* gaseous c-C4F7, name: heptafluorocyclobutyl radical: B2GP-PLYP-D3(BJ)//ωB97X-D3(BJ) (remark: not checked against measurements) vertical ionization energy 10.76 eV, vertical electron affinity 2.23 eV, anion vertical detachment energy 3.89 eV